compound	space group	case	functional	E_vac − E_F [eV]
ReB2-type RuB2	P63/mmc	(11-20) surface, 8.7 Å film	PBEsol	5.23